Simulation summary

LiAl3B2O8 in Pmc2_1, orthorhombic | DFT-r2SCAN | energy above competing phases 35 meV/atom
beryllium nickel fluoride BeNiF6 in P1, triclinic | r2SCAN+rVV10 | energy above competing phases 7 meV/atom